With r²SCAN, we obtain for CuPtHfMg (F-43m, no. 216) a closest Hf–Pt contact distance of 2.77 Å, a closest Mg–Cu contact distance of 2.77 Å and a closest Mg–Pt contact distance of 2.77 Å. With r²SCAN, we obtain for RhFeCeSi2 (I-4m2, no. 119) a closest Fe–Si contact distance of 2.36 Å, a closest Rh–Si contact distance of 2.36 Å and a closest Ce–Si contact distance of 3.16 Å. With r²SCAN+rVV10, we obtain for ZrTlLiBr6 (P-31c, no. 163) a closest Zr–Br contact distance of 2.64 Å, a closest Li–Br contact distance of 2.71 Å and a closest Tl–Br contact distance of 3.24 Å. Calculations on Er2O2Se (P-3m1) with r²SCAN yield a closest Er–O contact distance of 2.24 Å and a closest Er–Se contact distance of 2.93 Å. Calculations on Au7Ge (Fm-3m, no. 225) with r²SCAN yield a dNN(Au–Au) of 2.92 Å and a closest Au–Ge contact distance of 2.92 Å. Calculations on Ir2Fe3 (C2/m, no. 12) with r²SCAN yield a dNN(Fe–Fe) of 2.56 Å and a closest Fe–Ir contact distance of 2.58 Å. With r²SCAN+rVV10, we obtain for SrTl2GeI6 (R3, no. 146) a closest Ge–I contact distance of 2.99 Å, a closest Sr–I contact distance of 3.22 Å and a closest Tl–I contact distance of 3.45 Å. Calculations on Na5LiFe2(CO3)2(PO4)2 (Pm) with r²SCAN+U yield a closest C–O contact distance of 1.28 Å, a closest P–O contact distance of 1.53 Å, a closest Li–O contact distance of 1.98 Å, a closest Fe–O contact distance of 2.02 Å and a closest Na–O contact distance of 2.28 Å. With r²SCAN+rVV10, we obtain for NH4HF2 (Pmna, no. 53) a closest N–H contact distance of 1.03 Å and a closest H–F contact distance of 1.14 Å. With r²SCAN+rVV10, we obtain for Pt2TaSe3 (P21/m, no. 11) a closest Pt–Se contact distance of 2.46 Å and a closest Ta–Se contact distance of 2.52 Å. With r²SCAN, we obtain for Hf2N (R-3m, no. 166) a closest Hf–N contact distance of 2.24 Å. Calculations on K2AgUSe4 (P2/m) with r²SCAN+rVV10 yield a closest U–Se contact distance of 2.69 Å, a closest Ag–Se contact distance of 2.79 Å and a closest K–Se contact distance of 3.21 Å. Calculations on BaIr2B2 (Fddd) with r²SCAN yield a closest Ir–B contact distance of 2.16 Å and a closest Ba–Ir contact distance of 3.12 Å. Calculations on AlGa3Y2 (Cm, no. 8) with r²SCAN yield a closest Ga–Al contact distance of 2.55 Å, a dNN(Ga–Ga) of 2.57 Å and a closest Y–Ga contact distance of 3.08 Å. With r²SCAN, we obtain for Sc2ZrNbN4 (P2/m) a closest Sc–N contact distance of 2.23 Å, a closest Nb–N contact distance of 2.24 Å and a closest Zr–N contact distance of 2.25 Å. Calculations on Ti4V2Zn3C3 (C2/c) with r²SCAN yield a closest V–C contact distance of 1.99 Å, a closest Ti–C contact distance of 2.10 Å and a dNN(Zn–Zn) of 2.61 Å.